Simulation summary

When MoP₂ (molybdenum diphosphide) (#36) is calculated with r2SCAN, the magnetic moment per atom is 0.0 μB per atom.

We ran r²SCAN+rVV10 on Pb₂B₂O₅ (#14) and found that its magnetic moment per atom is 0.0 μB per atom.

When Dy₂CF₂ (#164) is calculated with r²SCAN+rVV10 (remark: 4f moments left out), the magnetic moment per atom is 0.0 μB per atom.

When SrV₂O₆ (strontium metavanadate) (#60) is calculated with r2SCAN, the magnetic moment per atom is 0.0 μB per atom.

We ran r²SCAN+rVV10 on Sb₂TeCl (#166) and found that its magnetic moment per atom is 0.0 μB per atom.

When CoZr₃Si₃ (#12) is calculated with r2SCAN, the magnetic moment per atom is 0.0 μB per atom.

When Nb₂SrO₄ (#57) is calculated with r²SCAN+rVV10, the magnetic moment per atom is 0.0 μB per atom.

We ran r²SCAN+rVV10 on KHgAs (P63/mmc) and found that its magnetic moment per atom is 0.0 μB per atom.

We ran r2SCAN on K4MnCl6 (R-3c) (remark: the magnetic order is undecided) and found that its magnetic moment per atom is 0.0 μB per atom.

When Sc3MgIn4 (I4/mmm) is calculated with r2SCAN (remark: the magnetic order is undecided), the magnetic moment per atom is 0.1 μB per atom.

We ran r²SCAN+rVV10 on SnHgRb₂Te₄ (#121) and found that its magnetic moment per atom is 0.0 μB per atom.

When NaAlTe2 (I4/mcm) is calculated with HSE06, the magnetic moment per atom is 0.0 μB per atom.